First-principles data

crystal; system; method; energy of the transition state relative to the gas-phase reactant [eV]
the reaction Si(CH3)3(N(C(CH3)(NCH3))(CH3))* → Me-amd* + Si(CH3)3* on Ru(0001); Me-amd: N,N'-dimethylacetamidinate; RPBE//rev-vdW-DF2; 1.64